- transition state for F diffusion into the ferromagnetic Co(0001) surface, fluorine coverage 2.1 nm⁻², connecting the most favorable sites on the surface and at most 2.15 Å beneath it: rev-vdW-DF2 (remark: the saddle leads back to the surface on both sides, so it isn't this hop's and may be wrong) change in the slab's magnetic moment 0.5 μB
- hydroxylated wurtzite ZnO(0001), with 5.6 bridging OH per nm², surface O atom (bonded to H and Zn, and to Zn of the adsorbate; donating an H bond to O; 0.6 Å above the adsorbate-free surface's top heavy atom) beside the adsorbed product of the step O-ZnEt* + H2O2 → O-Zn(OEt)* + H2O (earlier: ZnEt2 binds at O-H and loses Et as C2H6), coverage 0.92 per nm²: r2SCAN on r2SCAN+rVV10 geometries (remark: the slab has an unscreened polarization field; the product may have lower forms) Bader charge of O (ground state) -1.30 e, Bader charge of O (with the core hole, counting its charge) -0.82 e
- the second transition state in the aqueous cleavage of the Si-O bond of SiF3-OH by H3PO4 with H3O⁺, 3 further explicit waters, etchant at 1 mol/L, its parts already together, associative path; at this point: H transfer: B3LYP-D4/C-PCM Si-O distance (bond to the leaving group) 1.782 Å, magnitude of the imaginary frequency 500 cm-1
- cubic gallium monoarsenide, iridium replacing gallium, defect charge +1, spin moment 1 μB, phonon-electron scattering not included: r2SCAN + T-matrix and Boltzmann transport (remark: this method missed its lab check on dopants that give free carriers; the defect's scattering is probably a little low; leaves out scattering by the defect's spin or reorientation; rough, as its electronic state depends on the k-points) threshold defect concentration (lowering the lattice thermal conductivity at 300 K by 10%) 2e+18 cm⁻³, threshold defect concentration (lowering the lattice thermal conductivity at 300 K by 50%) 4.9e+19 cm⁻³
- a-In-Ga-O (cation ratio In:Ga = 1:2), In atom (bonded to 6 O; 3.87 Å from the defect) at an O vacancy (charge +2; the missing O was bonded to 3 In and 1 Ga; nearest metals Ga at 2.3 Å, In at 2.3 Å, In at 2.4 Å, In at 2.7 Å and Ga at 2.9 Å): r²SCAN (remark: such values missed their lab check, which had only other elements; a learned potential made the glass) quadrupole coupling C_Q of ¹¹⁵In -212 MHz, field-gradient asymmetry η 0.66
- single W adatom at an A step (with a square microfacet) of Ag(111): transition-state theory on r2SCAN+rVV10 (remark: this method missed its lab check on barriers; the adatom is metastable, as it's lower once it enters or rearranges the surface; the prefactor is assumed, and may be tenfold off) rate per path of descending the step by exchange (25 °C) 3.3e+10 s⁻¹
- interstitial Ca in Si-rich a-SiN:H (13 at.% H), q = +2 e, Fermi level in mid-gap, arithmetic mean over the global-minimum sites of the cells: r²SCAN (remark: not checked against measurements; the glass is a bond-switching model) solution energy (against bulk Ca) -0.74 eV, solution energy (against a free Ca atom) -2.85 eV
- reaction Ru(dmpd)2* → Ru(CH3C(CH)CHC(CH2)CH3)(dmpd)* + H* on Ru(0001), dmpd: 2,4-dimethylpentadienyl: harmonic transition-state theory on optB88-vdW//rev-vdW-DF2 (remark: the same calculation in rev-vdW-DF2 missed its lab check on barriers) log10 of the forward rate constant in s⁻¹ (200 °C) 11.5, log10 of the forward rate constant in s⁻¹ (300 °C) 11.8, log10 of the forward rate constant in s⁻¹ (400 °C) 12.0, log10 of the backward rate constant in s⁻¹ (300 °C, per site at unit coverages) -13.1